Calculated properties

We ran HSE06@PBE on a (1 1 0)-oriented surface of SnGeO4 (space group I41md) (4.7 Å film) and found that its ionisation energy is 9.53 eV. We ran LDA on neutral nickel on the sulfur site in nickel cobalt sulfide (space group I41/amd) (28-atom cell) and found that its density of states within about 0.4 eV of the Fermi energy is 0.696 states/eV per atom, its degree of spin polarisation around EF is -2.23 %, its cell spin magnetic moment is 0.172 μB and its max. atomic spin moment ms is 0.085 μB. We ran revPBE on a (1 0 0)-oriented surface of NiAl5 intermetallic (space group Cmmm) (7.8 Å film) (remark: doubtful) and found that its density of states within about 0.2 eV of the Fermi energy is 0.478 states/eV per atom. When the copper silver chloride CuAgCl2 (space group P-4m2) is calculated with PET-OMAD-S (machine-learned potential), the ω_max(Γ) of the simulation cell is 245.2 1/cm. We ran BLYP on SiGe (space group Pm) and found that its theoretical max. energy gap near EF is 0.593 eV and its theoretical E_LUMO − E_HOMO is 0.593 eV. Experiment gives Si0.5Ge0.5 (alloy, amorphous) an optical gap of 1.43 eV (film, hydrogenated a-Si,Ge:H, about 50 at.% Ge, magnetron sputtered, Tauc plot). We ran r²SCAN+rVV10 on a (1 1 0)-oriented surface of zincblende SnGe (6.6 Å film, hydrogen-capped) and found that its ionisation energy is 4.82 eV. When a neutral vacant chlorine site in B1 lithium chloride (32-atom cell) is calculated with PBEsol+D3(BJ), the theoretical max. energy gap near EF is 4.007 eV and the theoretical E_LUMO − E_HOMO is 1.034 eV. Experiment gives undoped LiCl (NaCl structure, Fm-3m) a band gap of 9.5 eV (approximate value). We ran r²SCAN on the hafnium tantalum niobium carbide HfTa2NbC4 (space group C2/m) and found that its V/N is 11.4 A^3/atom. When an arsenic-for-selenium substitution (next to 3 Bi and 3 Sb) in a sheet of GeBiSbSe4 (1 in 16) is calculated with PBE (remark: doubtful), the work function φ is 5.43 eV. When a sheet of NbSSe (space group Pm) (2 layers) is calculated with PBE+D3(BJ), the theoretical Eg is 0.00 eV. We ran PBE on the ruthenium tungsten oxide RuWO5 (space group Amm2) (remark: doubtful: it includes the strain energy of another functional's geometry) and found that its enthalpy of formation is -1.54 eV/atom. We ran PBE+rVV10L on TaPt3S2Se6 (space group Pm) and found that its density of states within about 0.4 eV of the Fermi energy is 0.266 states/eV per atom. We ran MACE-MPA-0 (machine-learned potential) on a (1 1 1)-oriented surface of La3Mg intermetallic (space group Pm-3m) (11.6 Å film) and found that its surface energy γ is 0.62 J/m². When PtFeCo6 intermetallic (space group Fm-3m) is calculated with PBEsol, the V/N is 11.2 A^3/atom. We ran PBEsol on a (1 1 0)-oriented surface of SnSiO4 (space group C2221) (15.8 Å film) and found that its ionisation energy is 8.29 eV. When a neutral vacant oxygen site (next to 2 Ge and 1 Sn) in SnGe2SiO8 (space group P2) (24-atom cell, from the pure elements) is calculated with PBE+D3 (remark: doubtful: it includes the strain energy of another functional's geometry), the formation enthalpy is 3.91 eV. When a (1 0 0)-oriented surface of molybdenum diarsenide (space group C2/m) (7.9 Å film) is calculated with LDA (remark: doubtful: it includes the strain energy of another functional's geometry), the surface energy γ is 1.55 J/m². When the hafnium titanium tin oxide Hf2TiSnO8 (space group Cm) is calculated with MACE-MPA-0 (machine-learned potential), the ω_max(Γ) of the simulation cell is 709.4 1/cm and the energy relative to the composition-weighted average of HfTiO4 and HfSnO4 in their C2/m forms is 13.55 meV atom⁻¹. When a (0001)-oriented surface of gallium indium oxide GaInO3 (space group R-3) (4.7 Å film) is calculated with MACE-MPA-0+D3(BJ) (machine-learned potential), the surface energy γ is 1.58 J/m². We ran revPBE+D3(BJ)+U on Li2InGaO4 (space group P-3m1) and found that its me* is 0.33 mₑ. When the neutral nitrogen interstitial in Zr2CSe (space group R-3m) (28-atom cell, from the pure elements) is calculated with PBEsol, the formation enthalpy is 0.54 eV. When a sheet of Al7GaTe2Se2S4 is calculated with PBE, the enthalpy of formation is -0.68 eV/atom. When P substituting for Si in diamond cubic Si (space group Fd-3m) (6.25% P) is calculated with GFN1-xTB (tight binding), the theoretical E_LUMO − E_HOMO is 0.000 eV. When CdZn3S2Se2 (space group P3m1) is calculated with revPBE, the hole eff. mass (directional harmonic avg.) is 0.364 mₑ.